Calculated properties

Formula	Symmetry	Case	Theory	d_NN(Zn–As) at q = -1 [Å]	Zn off-site displacement, q = -1 [Å]
zinc blende indium arsenide	F-43m	substitutional zinc impurity at the indium site (Zn_In)	DFT-HSE06	2.48	0.03